- LuSc2S4 [C2/m]: PBEsol K0 68 GPa
- tetragonal cesium rubidium cadmium phosphide CsRbCd2P2 [P4mm]: PBEsol K0 24 GPa
- tetragonal intermetallic YZn2Al2 [I4/mmm]: HSE06 K0 83 GPa
- monoclinic Zn2HgCd3Te5Se [Cm]: PET-OMat-S (machine-learned potential) K0 38 GPa
- orthorhombic Zn4MgSeTe4 [Imm2]: PBEsol K0 49 GPa
- orthorhombic SnGeSi4 [Imm2]: r2SCAN K0 80 GPa
- BaCdO2 [P3121]: CAM-B3LYP K0 78 GPa
- hexagonal intermetallic SrPt3Ag2 [P6/mmm]: SevenNet-0 (machine-learned potential) K0 128 GPa
- monoclinic cesium rubidium indium fluoride Cs2RbInF4 [P2/m]: PBEsol K0 30 GPa
- tetragonal tantalum niobium germanide TaNbGe [I4mm]: PBEsol K0 192 GPa
- tetragonal intermetallic NbRuMo2 [P4/mmm]: PET-OMAD-S (machine-learned potential) K0 246 GPa
- orthorhombic barium strontium palladium germanide BaSrPd2Ge6 [Amm2]: PBEsol K0 81 GPa
- tetragonal Sc2Y2CAs2 [I4/mmm]: PBEsol K0 98 GPa
- NaGaPH [P3m1]: PET-MAD-S 1.6 (machine-learned potential) K0 41 GPa
- orthorhombic intermetallic ZrCuPdAu [Pmmm]: MACE-MPA-0 (machine-learned potential) (remark: doubtful: it relaxed to a cell whose proportions differ from the given one's by over 8%) K0 127 GPa
- trigonal calcium aluminum carbide CaAl2C2 [P-3m1]: PBEsol K0 130 GPa